According to r2SCAN meta-GGA, Ag3Au2Ga in No. 25 has an ε2^inter(3 eV) of 6.7 and an ε2^inter(5 eV) of 4.1.
According to r2SCAN meta-GGA, Ag9GaIn2 in No. 123 has an ε2^inter(3 eV) of 6.1 and an ε2^inter(5 eV) of 3.5.
According to r2SCAN meta-GGA, AuPt6Zn5 in No. 71 has an ε2^inter(3 eV) of 11 and an ε2^inter(5 eV) of 6.7.
According to r2SCAN meta-GGA, NbO3Sr in No. 167 has an ε2^inter(0.5 eV) of 1.0, an ε2^inter(0.75 eV) of 0.30, an ε2^inter(1 eV) of 0.21, an ε2^inter(1.25 eV) of 0.19, an ε2^inter(1.5 eV) of 0.17 and an ε2^inter(2 eV) of 0.13.
At the r2SCAN meta-GGA level, CaZn2 in No. 191 shows an ε2^inter(3 eV) of 4.6 and an ε2^inter(5 eV) of 4.9.
At the r2SCAN meta-GGA level, Ce2Ni3Os in No. 166 shows an ε2^inter(3 eV) of 20 and an ε2^inter(5 eV) of 8.9.
At the r2SCAN meta-GGA level, Cd2In2IrLi2Pt in No. 115 shows an ε2^inter(3 eV) of 9.0 and an ε2^inter(5 eV) of 4.7.
According to r2SCAN meta-GGA, Ca3Cu3Si in C2/m has an ε2^inter(0.5 eV) of 58, an ε2^inter(0.75 eV) of 40, an ε2^inter(1 eV) of 34, an ε2^inter(1.25 eV) of 22, an ε2^inter(1.5 eV) of 19 and an ε2^inter(2 eV) of 9.8.
According to r2SCAN meta-GGA, Al7CuY2 in No. 99 has an ε2^inter(3 eV) of 22 and an ε2^inter(5 eV) of 6.1.
According to r2SCAN meta-GGA, LiPdZr in No. 129 has an ε2^inter(3 eV) of 9.0 and an ε2^inter(5 eV) of 8.1.
At the r2SCAN meta-GGA level, NiRh2Zn in No. 119 shows an ε2^inter(3 eV) of 13 and an ε2^inter(5 eV) of 5.4.
According to r2SCAN meta-GGA, Ba2Ni2Zn in No. 71 has an ε2^inter(0.5 eV) of 33, an ε2^inter(0.75 eV) of 25, an ε2^inter(1 eV) of 25, an ε2^inter(1.25 eV) of 22, an ε2^inter(1.5 eV) of 16 and an ε2^inter(2 eV) of 13.